Calculations on the reaction Ni* + 2 Cl* + HNMe2(g) → NiCl(NMe2)(g) + HCl(g) at the added Ni atom (originally bonded to 4 Cl) on NiCl2(10-14) with one added NiCl2 unit (1.44 nm² cell) with RPBE//r2SCAN+rVV10 (remark: r2SCAN+rVV10 missed its lab check on which materials etch; its electronic state is in doubt) yield an energy change of the overall reaction per etched atom of 0.86 eV.
Calculations on the reaction Zr* + 4 F* + 3 Hdmae(g) → Zr vacancy + ZrF(dmae)3(g) + 3 HF(g) (dmae = 2-dimethylaminoethoxide) at a top Zr atom (originally bonded to 6 F) on ZrF₄ (β polymorph), (100) surface (1.54 nm² supercell) with r2SCAN+rVV10 (remark: this method missed its lab check on which materials etch) yield an energy change of the overall reaction per etched atom of 3.49 eV.
Calculations on the reaction Cu* + Cl* + Hacnac(g) → Cu vacancy + Cu(acnac)(g) + HCl(g) (acnac = 4-iminopent-2-en-2-olate) at a top Cu atom (originally bonded to 3 Cl) on (110) CuCl (1.60 nm² supercell) with ωB97M-V//r2SCAN+rVV10 (remark: r2SCAN+rVV10 missed its lab check on which materials etch; the whole slab distorted, so it may not be the real surface) yield an energy change of the overall reaction per etched atom of 2.94 eV.
With RPBE//r2SCAN+rVV10, we obtain for the reaction Al* + 3 F* + iPrOH(g) → Al vacancy + AlF2(OiPr)(g) + HF(g) at a top Al atom (originally bonded to 3 F and 3 O) on fluorinated α-Al₂O₃(0001) with 10.2×10¹⁴ F/cm² (restructured surface, 1.37 nm² supercell) (remark: r2SCAN+rVV10 missed its lab check on which materials etch; the surface has many rebuilt forms, and lower ones may exist) an energy change of the overall reaction per etched atom of 3.31 eV.
Calculations on the reaction Hf* + 4 F* + HNMe2(g) → Hf vacancy + HfF3(NMe2)(g) + HF(g) at a top Hf atom (originally bonded to 6 F) on amorphous HfOF2 (1.39 nm² cell) with r2SCAN+rVV10 (remark: this method missed its lab check on which materials etch; one site of one small amorphous model) yield an energy change of the overall reaction per etched atom of 4.05 eV.
With ωB97M-V//r2SCAN+rVV10, we obtain for the reaction Sn* + 4 F* + 3 CH3COOH(g) → Sn vacancy + SnF(CH3COO)3(g) + 3 HF(g) at a top Sn atom (originally bonded to 6 F) on (001) SnF₄ (1.65 nm² supercell) (remark: r2SCAN+rVV10 missed its lab check on which materials etch) an energy change of the overall reaction per etched atom of 3.60 eV.
Calculations on the reaction Sc* + 3 F* + 3 HBr(g) → Sc vacancy + ScBr3(g) + 3 HF(g) at a top Sc atom (originally bonded to 6 F) on hexacoordinate site on the (100) face of ScF₃ (1.62 nm² supercell) with RPBE//r2SCAN+rVV10 (remark: r2SCAN+rVV10 missed its lab check on which materials etch; includes a rearrangement of the surface; the vacancy's form may be peculiar to r2SCAN+rVV10) yield an energy change of the overall reaction per etched atom of 4.64 eV.
With RPBE//r2SCAN+rVV10, we obtain for the etch reaction 1/2 Ga2O3(s) + 3 HCl(g) + N2H4(g) → GaCl3(N2H4)(g) + 1.5 H2O(g) of bulk solid phase of Ga₂O₃ in C2/m (remark: only r2SCAN+rVV10 has a lab check's verdict) an energy change of the overall reaction per etched atom of -2.07 eV.
With ωB97M-V//r2SCAN+rVV10, we obtain for the reaction Zr* + 4 F* + 4 Ga(NMe2)3(g) → Zr vacancy + Zr(NMe2)4(g) + 4 GaF(NMe2)2(g) at a top Zr atom (originally bonded to 6 F) on amorphous ZrF4 (1.39 nm² cell) (remark: r2SCAN+rVV10 missed its lab check on which materials etch; one site of one small amorphous model) an energy change of the overall reaction per etched atom of 5.11 eV.
Calculations on the reaction Zn* + 2 F* + HCOOH(g) → ZnF(HCOO)(g) + HF(g) at the added Zn atom (originally bonded to 5 F) on ZnF₂(110) with one added ZnF₂ unit (1.65 nm² supercell) with rev-vdW-DF2//r2SCAN+rVV10 (remark: r2SCAN+rVV10 missed its lab check on which materials etch) yield an energy change of the overall reaction per etched atom of 1.69 eV.
Calculations on the reaction Zr* + 4 F* + N2H4(g) → Zr vacancy + ZrF4(N2H4)(g) at a top Zr atom (originally bonded to 6 F; already out on the surface, 6.4 Å from its lattice site) on fluorinated m-ZrO₂(1̄11), F areal density 18.0 × 10¹⁴ cm⁻² (restructured surface, 1.33 nm² supercell) with ωB97M-V//r2SCAN+rVV10 (remark: not checked against measurements; the surface has many rebuilt forms, and lower ones may exist; the surface is metastable, as it has a lower form) yield an energy change of the overall reaction per etched atom of 1.45 eV.
Calculations on the etch reaction AlF3(s) + iPrOH(g) → AlF2(OiPr)(g) + HF(g) of bulk solid phase of AlF₃ in R-3c with ωB97M-V//r2SCAN+rVV10 (remark: only r2SCAN+rVV10 has a lab check's verdict) yield an energy change of the overall reaction per etched atom of 3.70 eV.
With RPBE//r2SCAN+rVV10, we obtain for the reaction Zn* + 2 Cl* + SMe2(g) → Zn vacancy + ZnCl2(SMe2)(g) at a top Zn atom (originally bonded to 4 Cl) on δ-ZnCl2(100) (1.82 nm² cell) (remark: not checked against measurements) an energy change of the overall reaction per etched atom of 0.72 eV.
Calculations on the reaction Ba* + 2 F* + 2 C2H6(g) → Ba vacancy + Ba(C2H5)2(g) + 2 HF(g) at a top Ba atom (originally bonded to 7 F) on BaF2(111) (1.48 nm² cell) with r2SCAN+rVV10 (remark: this method missed its lab check on which materials etch) yield an energy change of the overall reaction per etched atom of 11.82 eV.
Calculations on the etch reaction CoCl2(s) + H2O(g) → CoCl(OH)(g) + HCl(g) of bulk CoCl2 in R-3m with ωB97M-V//r2SCAN+rVV10 (remark: only r2SCAN+rVV10 has a lab check's verdict) yield an energy change of the overall reaction per etched atom of 3.21 eV.
Calculations on the reaction Co* + 2 HCl(g) + 2 pyridine(g) → Co vacancy holding 2 H + CoCl2(py)2(g) (py = pyridine) at a top Co atom (originally bonded to 5 O) on CoO (100) surface, no adsorbates (1.42 nm² supercell) with HSE06-D3(BJ)//r2SCAN+rVV10 (remark: not checked against measurements; a structure isn't fully relaxed) yield an energy change of the overall reaction per etched atom of -2.34 eV.